DFT results

## low-density amorphous InGaZnO4 (5.24 g/cm³), Ga atom (bonded to 4 O at 1.82 to 1.92 Å), undefected host, quenched structure no. 4
LAK on r2SCAN geometries results
remark: such values missed their lab check; a learned potential made the glass
quadrupole coupling C_Q of ⁷¹Ga: 21.4 MHz